crystal, space group, case, theory, remark, result
a-In–Ga–Zn–O with cation ratio In:Ga:Zn = 3:2:1, -, "In atom (bonded to 6 O; 3.91 Å from the defect) at an O vacancy holding one H (charge -1; as H on metal; the missing O was bonded to 3 In; nearest metals In at 1.9 Å, In at 2.0 Å, In at 2.4 Å, In at 3.0 Å and Ga at 3.5 Å)", r2SCAN, "not checked against measurements; a learned potential made the glass; metals trap two of the electrons, and in HSE06 such forms are almost never as stable as charge +1; without the cell's charged background, about 0.2 eV higher per unit of positive charge; with the core hole its sign may differ", "ΔE_B(In 1s, initial state) with respect to the pristine-film In average -0.59 eV; In 1s binding energy shift without final-state effects, relative to the same atom in the absence of the defect 0.09 eV"
O-vacancy defect near the interface between HfO2 and GaN(0001), -, "0.8 Å into the amorphous HfO2 from interface 1, the Ga face, (0001), of GaN against HfO2, total charge +2, reaction: H in the O vacancy + H on a nearby anion → the vacancy + H2", r2SCAN, one path at one site in one model; may include a change elsewhere in the stack; the reactants have a lower arrangement; not checked against measurements, activation energy of the forward reaction 1.24 eV; reaction energy (negative = exothermic) 0.96 eV
amorphous Ga-Zn-O with Ga:Zn = 5:1, -, "Ga atom (bonded to 5 O at 1.82 to 2.20 Å), quenched sample no. 4, free of defects", HSE06 on r2SCAN geometries, such values missed their lab check; a learned potential made the glass, nuclear quadrupole coupling constant C_Q of ⁷¹Ga 24.7 MHz
"HfSSe on HfSe2 with the Se plane at the interface (Se-Hf-S upward), sliding from AbC AbC to AbC BcA stacking", -, "stacking sequence read from the bottom up, capital letters denote anions, lattice-matched by strain", optB86b-vdW, not checked against measurements; sensitive to the choice of valence shells, "E_b (AbC AbC) 22.69 meV/Å²; ΔE_slide out of AbC AbC stacking 33.34 meV per unit cell; ΔE_b/A for sliding out of AbC AbC stacking 2.815 meV/Å²; sliding energy barrier from AbC BcA stacking 3.34 meV per unit cell; maximum lateral shear stress between the layers, starting from AbC AbC stacking 524 MPa"
w-AlN, -, "Li replacing Al, charge +1, spin 3/2, about C3v symmetry, nucleus: N with 4 Al at 1.88 to 1.90 Å, 2.93 Å from the atom with the most spin, mean of 6 alike", DD-PBE0 on HSE06 geometries, -, a_iso(¹⁴N) 0.77 MHz; ¹⁴N anisotropic hyperfine constant b (A∥ = a + 2b) 0.85 MHz; quadrupolar coupling constant C_Q for nitrogen-14 0.20 MHz; spin density integrated over the atom's Voronoi cell 0.043 electrons
Ga dangling bond (backed by two As and one O) with Si in place of the Ga near the interface of Al2O3 on cation-terminated In0.5Ga0.5As(001), -, "depth 0.3 Å in In0.5Ga0.5As from interface 2, between its lower cation-terminated (001) face and Al2O3", HSE06, one site in one model; this method missed its lab check, "Fermi contact coupling of 29Si at the atom carrying the most spin, charge state +1 -529.9 MHz"
Mo(110) with one threefold-site O atom per two top-layer Mo atoms (2×1 periodicity), -, "N atom (bonded to 2 C and Si) of intact adsorbed SiH3(NMe2), adsorbate coverage of 0.89 per nm²", r2SCAN ΔSCF on r2SCAN+rVV10 geometries, "not checked against measurements; at best metastable, as a reacted form is lower", "core-level N 1s binding-energy shift (relative to N bonded to 2 C and Si in gaseous SiH3(NMe2), after adding the adsorbate-free surface's work function) -0.60 eV; initial-state part of the N 1s shift (relative to N bonded to 2 C and Si in gaseous SiH3(NMe2), after adding the adsorbate-free surface's work function) 1.41 eV; final-state (screening) part of the N 1s shift (relative to N bonded to 2 C and Si in gaseous SiH3(NMe2), after adding the adsorbate-free surface's work function) -2.01 eV"
formation of SiH3F and SiF(OH)3 from HF and Si(OH)3(SiH2F) in aqueous solution, -, "1 M undissociated species in pure water, implicit solvent only", ωB97M-V/SMD//B3LYP-D4, checked against only a few measurements; the continuum hydrates HF too weakly, G(products) − G(reactants) at 25 °C -171.8 kJ/mol; E_el(products) − E_el(reactants) -164.0 kJ/mol
"aqueous-phase rupture of the Zr–N linkage in ZrF3-NH2, a molecular model of surface-oxidised zirconium nitride, by H2O2 whose O–O bond stays unbroken", -, "pathway with the entering group first bound to the metal, at 1 M etchant with 3 more explicit waters", ωB97M-V/SMD//B3LYP-D4, this method missed its lab check; includes the metal's uptake of water; the metal may hold too few waters, "electronic energy ΔE of the prereaction complex referenced to the free reactants -206.4 kJ/mol; electronic energy of the first transition state (Zr-O bond formation) relative to the separated reactants -189.5 kJ/mol; electronic energy of INT1 (scissile bond intact, new group other than water bound to the metal) relative to the isolated reactants -192.1 kJ/mol; ΔE(TS2, 3 H transfers) relative to separated reactants -162.2 kJ/mol; electronic energy of the second reaction intermediate referenced to the free reactants (before bond cleavage, metal bearing a new non-water ligand) -223.9 kJ/mol; E_elec(TS3, Zr–N cleavage) − ΣE_elec(isolated reactants) -181.0 kJ/mol"
amorphous In-Zn oxide (In:Zn = 1:5), -, "Zn atom (bonded to 4 O; 3.76 Å from the defect) at interstitial H (charge -1; as a hydroxyl; nearest metals Zn at 2.4 Å, Zn at 2.5 Å, Zn at 2.7 Å, Zn at 2.8 Å and Zn at 2.8 Å)", r2SCAN, "such values missed their lab check; a learned potential made the glass; it may ionize in a larger cell; metals trap two of the electrons, and in HSE06 such forms are almost never as stable as charge +1", ⁶⁷Zn NMR quadrupolar coupling parameter C_Q -27.6 MHz; electric-field-gradient (EFG) asymmetry η 0.65
zinc-blende InP, F-43m, "Hg on In's site, in its lowest form at each charge", r2SCAN, -, "elastic dipole P at charge -1, Fermi level at the valence band maximum, with P_ij = P δ_ij (positive for expansion of the host) -0.4 eV"
a free-standing (101) film of 5 cation layers cut from non-polar orthorhombic (Pbcn) ZrO2, -, "indexed on a 5.0 × 5.6 × 5.2 Å cell, bare", one-shot HSE06 on r2SCAN+rVV10 orbitals and geometries, not checked against measurements; the Pbcn crystal isn't quite a minimum; it may have no barrier to the lower form; only metastable; the k-mesh can miss a band edge, ionization potential (IP) at the face with the higher vacuum level 6.95 eV; electron affinity of the surface with the higher vacuum level 2.17 eV
MoOCl4* → MoOCl3* + Cl* step on Si-terminated t-MoSi2(112) at a CH3 precoverage of 6.5 nm⁻², -, surface cell area 1.24 nm², optB88-vdW//rev-vdW-DF2, "the same calculation in rev-vdW-DF2 missed its lab check on clean surfaces' barriers; the layer has a lower arrangement that the search missed; the barrier may be too high, as the path starts above the reactants' lowest state; the surface itself rearranges; the layer rearranges into a higher form than its reference, and a lower one may exist; may include a further rebuilding of the surface; any barrier to entering the layer is left out", "E_a,app (from the gas-phase reactant) -1.07 eV"
"protolysis of V(N(CH3)2)4 by CH3OH in the gas phase, giving V(N(CH3)2)3(CH3O) and HN(CH3)2", -, -, ωB97M-V//ωB97X-D3(BJ), -, Eckart tunnelling factor κ at 100 °C for the highest TS 1.5; Eckart tunnelling factor κ at 200 °C for the highest TS 1.3; Eckart tunnelling factor κ at 300 °C for the highest TS 1.2; Eckart tunnelling factor κ at 400 °C for the highest TS 1.1
gaseous Zn(OSiMe3)2, -, name: bis(trimethylsiloxo)zinc, G0W0@ωB97X-D3(BJ)//ωB97X-D3(BJ), -, "binding energy of occupied level 1 counted down from the HOMO, degenerate levels counted once 10.1 eV"
the reaction Rh(MeCp)(chd)* → Rh(chd)* + (MeCp)* on Rh(111) precovered with 1.3 (MeCp) per nm², -, "1.57 nm² cell, chd: 1,3-cyclohexadiene", harmonic transition-state theory on r2SCAN+rVV10//rev-vdW-DF2, "the same calculation in rev-vdW-DF2 missed its lab check on clean surfaces' barriers; any barrier to entering the layer is left out; the saddle is mainly another motion than the bond's breaking; the slab's lower magnetic state isn't used; may be too fast, as any rise to the separated fragments isn't counted", "log10(s_r) at 300 °C, with s_r the reactive sticking coefficient without blocking by the layer 0.0"
SiO2 in a low-density amorphous state, -, "reaction Si-O + HCl → Si-Cl + H-O of one molecule with one Si-O bond, breaking one 1.62 Å bond, chosen for its low saddle-point energy, between an attacked Si with 4 O ligands and a leaving O linking 2 Si at an angle of 129°", r2SCAN on r2SCAN+rVV10 geometries, the same calculation in r2SCAN+rVV10 missed its lab check on reaction energies; the glass is a bond-switching model; the attacked bond doesn't fully break, "ΔE_rxn (vs. free molecule + empty glass, negative = favourable) 0.69 eV"
cubic Sc2O3, -, interstitial Ti atom, HSE06, a lower state may be missing; less sure for a partly filled d or f shell; the host's gap may be too narrow; this method missed its lab check, (+/0) CTL above the VBM 5.07 eV; (+/0) CTL below the CBM 0.65 eV; (0/-) CTL above the VBM 5.46 eV; (0/-) CTL below the CBM 0.25 eV
bare (110)-oriented tantalum surface, -, "C atom (in C2H2; bonded to H and C, and to 3 Ta of the surface; one of 2 alike) of reacted C2H4 (split into C2H2 (on Ta) and 2 × H (on Ta)), adsorbate coverage of 0.81 per nm²", r2SCAN ΔSCF on r2SCAN+rVV10 geometries, not checked against measurements; other products may be lower, "vacuum-referenced C 1s binding-energy shift (work function of the adsorbate-free surface added) vs. gas-phase C2H4 (C bonded to 2 H and C) -2.53 eV; initial-state contribution to the C 1s core-level shift relative to C bonded to 2 H and C in gas-phase C2H4 (work function of the adsorbate-free surface added) 1.34 eV; C 1s binding-energy shift due to final-state screening (relative to C with bonds to 2 H and C in C2H4 vapour, after adding the adsorbate-free surface's work function) -3.87 eV"
Ta2C, P-3m1, "Pd impurity, element-rich limits at μ_i = μ_i(pure element) or where a vacancy formation energy reaches zero, other compounds neglected", RPBE on r2SCAN geometries, not checked against measurements, "equilibrium interstitial diffusion activation energy Q in the Ta-rich limit, measured from its lowest-energy site 6.34 eV; equilibrium interstitial diffusion activation energy Q in the C-rich limit, measured from its lowest-energy site 7.33 eV"
SiO2/Si(001) stack stretched biaxially by 1.5%, -, Si atom (bonded to 3 Si at 2.37 to 2.48 Å; 2.1 Å from the defect's centre; 8.6 Å into the Si from the interface) at a Si vacancy (charge +1; spin moment 1 μB; 7.6 Å into the Si from the interface) in a stack, PBEsol ΔSCF on HSE06 geometries, atoms' shifts narrowly missed their lab check; one small model of the interface; the frozen core made Si's shifts 12% too large in test molecules, "initial-state contribution to the Si 2p core-level shift relative to the mean line position inside the defect-free Si 0.81 eV; Si 2p XPS shift, screening part (ref. average peak position inside defect-free silicon) -0.43 eV"
Si(100)-(2×1):H surface (one H per dimer atom) after substitution of Br for H at 3.4 sites/nm², -, "recoil ejection of SiBr from the surface, whole SiBr group kicked along the outward surface normal, 3 Si–Si bonds to the surface, group's Si atom 2.07 Å below the topmost atom, 1.18 nm² cell, 0 K", PBEsol on r2SCAN geometries, the same calculation in r2SCAN missed its lab check on differences between elements' cohesive energies, energy to remove a neutral SiBr fragment to infinity without any relaxation 6.41 eV
W, Im-3m, "K diffusion by exchange with a vacancy, substitutional on the W site, paired with V_W", RPBE on r2SCAN geometries, not checked against measurements, "activation energy for migration in three dimensions 2.25 eV; peak energy of the highest impurity–vacancy exchange step, measured from the most strongly bound impurity–vacancy pair 0.02 eV; vacancy–solute binding energy, positive for attraction 1.24 eV"
W vacancy near the interface of amorphous HfO2 on monolayer WS2, -, "3.1 Å into the 2D WS2 monolayer from interface 2, 6 S nearest neighbours", HISS, one site in one model; includes a wider rearrangement of the stack; the carrier is trapped on other atoms nearby; not converged with the cell's size; the same calculation in HSE06 missed its lab check, effective correlation energy U for defect charge q = +2 0.18 eV